DFT results

monoclinic LiClF2 in C2/m was studied in AFQMC, where its atomization energy per atom equals 2.872 eV/atom.
Within AFQMC, tetragonal SrCa2NSb in P4/mmm is found to have an atomization energy per atom of 3.735 eV/atom.
trigonal CsGeO6I in P312 was studied in AFQMC, where its atomization energy per atom equals 3.675 eV/atom.
LiHIBr in Cm was studied in AFQMC, where its atomization energy per atom equals 2.557 eV/atom.
monoclinic Cs2H2STe in Pm was studied in AFQMC, where its atomization energy per atom equals 2.731 eV/atom.
Within AFQMC, SnSi5C6 in Pmm2 is found to have an atomization energy per atom of 6.154 eV/atom.
trigonal AlAsSnSe in P3m1 was studied in AFQMC, where its atomization energy per atom equals 3.605 eV/atom.
tetragonal Al2Te4Se in I4/m was studied in AFQMC, where its atomization energy per atom equals 3.080 eV/atom.
Within AFQMC, monoclinic Li3H3P2 in Pm is found to have an atomization energy per atom of 2.782 eV/atom.
Within AFQMC, tetragonal SrSiP2 in I-42d is found to have an atomization energy per atom of 4.168 eV/atom.
Within AFQMC, triclinic BiSe2 (bismuth diselenide) in P-1 is found to have an atomization energy per atom of 2.884 eV/atom.
Within AFQMC, trigonal AgAlS2 (silver aluminum sulfide) in P3m1 is found to have an atomization energy per atom of 4.007 eV/atom.
KAlSiO4 in I-4 was studied in AFQMC, where its atomization energy per atom equals 5.936 eV/atom.
Within AFQMC, zinc blende beryllium oxide is found to have an atomization energy per atom of 6.169 eV/atom. Experimentally, BeO (P63mc) has a cohesive energy of 281 kcal/mol, or 6.093 eV per atom (experimental atomization energy per formula unit).